First-principles data

We ran r2SCAN on Sr2GeAsN in P21/m and found that its hole mass (along b) is 0.29 m_e, its hole mass (at 3° from a) is 0.86 m_e and its hole mass (at 3° from the normal to the ab plane) is 2.9 m_e.